Computed values

## (010) Bi$_3$Ni surface (space group #62), 4.1-Å-thick slab
PBEsol results
mean density of states in a window of roughly ±0.2 eV centred on E$_F$: 0.409 states/eV per atom

## (100) Al$_3$V$_5$ surface (space group #119), 5.5-Å-thick slab
r²SCAN results
mean density of states in a window of roughly ±0.2 eV centred on E$_F$: 1.020 states/eV per atom

## (110) GaCo$_2$Ge surface (space group #225), 4.0-Å-thick slab
HSE12s results
mean density of states in a window of roughly ±0.2 eV centred on E$_F$: 0.270 states/eV per atom
spin polarisation of the electronic states near the Fermi level: 8.63 %

## (010) RaN$_2$ surface (space group #15), 8.9-Å-thick slab
r²SCAN results
mean density of states in a window of roughly ±0.2 eV centred on E$_F$: 0.588 states/eV per atom

## Ca2Y2Au3 (space group R-3m), (0001) surface, 16.3 Å film
r²SCAN results
mean density of states in a window of roughly ±0.2 eV centred on E$_F$: 0.760 states/eV per atom

## HfZrRuRh (space group F-43m), (110) surface, 4.6 Å film
r²SCAN+rVV10+SOC results
mean density of states in a window of roughly ±0.2 eV centred on E$_F$: 0.686 states/eV per atom

## SnV$_2$ (space group #139)
r²SCAN+rVV10 results
mean density of states in a window of roughly ±0.2 eV centred on E$_F$: 0.633 states/eV per atom
mean Fermi velocity ⟨v$_F$⟩: 3.400 10⁵ m/s

## Ir$_5$VNb$_4$ (space group #123)
r²SCAN-L results
mean density of states in a window of roughly ±0.2 eV centred on E$_F$: 0.912 states/eV per atom

## (100) Cu$_8$Ti surface (space group #139), 7.7-Å-thick slab
r²SCAN+D3(BJ)-ATM results
mean density of states in a window of roughly ±0.2 eV centred on E$_F$: 0.570 states/eV per atom

## Co$_3$Ru$_2$, (100)-oriented film, roughly 11 Å in thickness, a {211} face of the cubic parent, outermost ruthenium substituted with silver
r²SCAN results
mean density of states in a window of roughly ±0.2 eV centred on E$_F$: 1.023 states/eV per atom
spin polarisation of the electronic states near the Fermi level: -26.89 %
highest spin magnetic moment among all atomic sites: 1.984 μ_B

## Sn$_2$ZnPdSr, (100)-oriented film, around 9 Å in thickness, indices relative to the ordered structure's axes
HSE12s+SOC results
remark: doubtful
mean density of states in a window of roughly ±0.2 eV centred on E$_F$: 0.459 states/eV per atom

## Ti2TaBi, (110) film, about 12 Å thick, with As for the outermost Bi
PBEsol results
mean density of states in a window of roughly ±0.2 eV centred on E$_F$: 0.882 states/eV per atom

## WV$_3$ (space group #225)
HISS results
mean density of states in a window of roughly ±0.2 eV centred on E$_F$: 1.064 states/eV per atom
mean Fermi velocity ⟨v$_F$⟩: 5.521 10⁵ m/s

## (100) RhLaGeO surface (space group #129), 4.1-Å-thick slab
PBEsol results
remark: doubtful: the k-mesh, or the interpolation on it, may be too coarse
mean density of states in a window of roughly ±0.2 eV centred on E$_F$: 0.140 states/eV per atom

## (100) In$_3$Pd$_2$Mg$_2$ surface (space group #12), 13.7-Å-thick slab
r²SCAN results
remark: doubtful
mean density of states in a window of roughly ±0.2 eV centred on E$_F$: 0.452 states/eV per atom

## (001) Sn$_3$AuNi surface (space group #14), 8.4-Å-thick slab
r²SCAN results
mean density of states in a window of roughly ±0.2 eV centred on E$_F$: 0.337 states/eV per atom

## Zn$_2$Ca$_3$As$_4$ (space group #12)
MS-B86bl results
mean density of states in a window of roughly ±0.2 eV centred on E$_F$: 0.111 states/eV per atom

## (010) Al$_2$Mn surface (space group #70), 7.9-Å-thick slab
PBEsol results
mean density of states in a window of roughly ±0.2 eV centred on E$_F$: 0.614 states/eV per atom
spin polarisation of the electronic states near the Fermi level: -64.55 %
highest spin magnetic moment among all atomic sites: 2.519 μ_B

## Sn$_2$Sc$_2$Mg (space group #127)
r²SCAN results
mean density of states in a window of roughly ±0.2 eV centred on E$_F$: 0.374 states/eV per atom

## BaNiSn2 (space group R-3m), (11-20) surface, 4.3 Å film
PBEsol results
mean density of states in a window of roughly ±0.2 eV centred on E$_F$: 0.913 states/eV per atom

## (001) Co$_2$IrCr surface (space group #63), 8.0-Å-thick slab
PBEsol results
remark: doubtful
mean density of states in a window of roughly ±0.2 eV centred on E$_F$: 1.100 states/eV per atom
spin polarisation of the electronic states near the Fermi level: -39.11 %
highest spin magnetic moment among all atomic sites: 1.853 μ_B

## Pr2O2Te (space group I4/mmm)
PBEsol+SOC results
mean density of states in a window of roughly ±0.2 eV centred on E$_F$: 2.869 states/eV per atom
highest spin magnetic moment among all atomic sites: 1.839 μ_B
maximum absolute local orbital moment: 1.675 μ_B

## (110) Zn$_3$YCa$_2$ surface (space group #123), 10.1-Å-thick slab
r²SCAN results
mean density of states in a window of roughly ±0.2 eV centred on E$_F$: 0.671 states/eV per atom

## (100) Zn$_2$WTi$_5$ surface (space group #139), 11.3-Å-thick slab
HSE06 results
mean density of states in a window of roughly ±0.2 eV centred on E$_F$: 0.838 states/eV per atom

## Sc5In2Al (space group I4/mmm), (100) surface, 4.5 Å film
PBEsol results
mean density of states in a window of roughly ±0.2 eV centred on E$_F$: 1.537 states/eV per atom

## La2AgSi2 (space group C2/m), (010) surface, 8.9 Å film
r²SCAN results
mean density of states in a window of roughly ±0.2 eV centred on E$_F$: 0.764 states/eV per atom

## (100) VBaAs$_2$O$_8$ surface (space group #12), 12.3-Å-thick slab
HSE06 results
mean density of states in a window of roughly ±0.2 eV centred on E$_F$: 0.119 states/eV per atom
spin polarisation of the electronic states near the Fermi level: -100 %
highest spin magnetic moment among all atomic sites: 0.177 μ_B

## Ir5Rh4 (space group Immm), (001) surface, 11.4 Å film
HISS results
mean density of states in a window of roughly ±0.2 eV centred on E$_F$: 0.862 states/eV per atom

## (010) Ni$_5$Si surface (space group #59), 10.9-Å-thick slab
WC results
mean density of states in a window of roughly ±0.2 eV centred on E$_F$: 1.256 states/eV per atom
spin polarisation of the electronic states near the Fermi level: -41.08 %
highest spin magnetic moment among all atomic sites: 0.311 μ_B

## Hf4TiC5, (100) film, about 7 Å thick ({310} on the underlying cubic axes), with Ge for the outermost C
HSEsol+SOC results
mean density of states in a window of roughly ±0.2 eV centred on E$_F$: 0.300 states/eV per atom

## (111) Ir$_6$Zr$_2$B surface (space group #225), 9.3-Å-thick slab
HSEsol results
mean density of states in a window of roughly ±0.2 eV centred on E$_F$: 0.253 states/eV per atom

## (110) Nb$_3$Ti$_7$ surface (space group #12), 13.0-Å-thick slab
r²SCAN results
mean density of states in a window of roughly ±0.2 eV centred on E$_F$: 1.378 states/eV per atom